DFT results

- bare monoclinic WO₃(001) substrate, ordered monolayer of the alcohol C4H10O (R-OH → RO* + H*, R = butyl, H* on a surface anion), coverage 1.84 molecules nm⁻², 1 per surface cell: optB88-vdW on rev-vdW-DF2 geometries (remark: not checked against measurements; protons moved, so the layer isn't quite the equation's product) SAM formation energy per molecule vs the unfunctionalized surface and gas-phase precursor (negative if exothermic) -1.63 eV
- CH₃CH on the Al/Sc-terminated (111) surface of Al₃Sc: r2SCAN+rVV10//rev-vdW-DF2 (remark: the same calculation in rev-vdW-DF2 missed its lab check) formation energy referenced to gas-phase CH₄ and H₂ 1.10 eV